formula	system	method	remark	Em of the Cl–vacancy complex on Cu sites, ∥ [110] [eV]	Em of the Cl–vacancy complex on Cu sites, ∥ [-110] [eV]
Cl diffusion along the coincidence interface of Cu(001) with TiN(001)	13:9 surface unit cells, twist angle 33.7°, in-plane strain in TiN of 1.5% and 1.5%	RPBE	the same calculation in r2SCAN missed its lab check; an idealized interface	0.64	0.64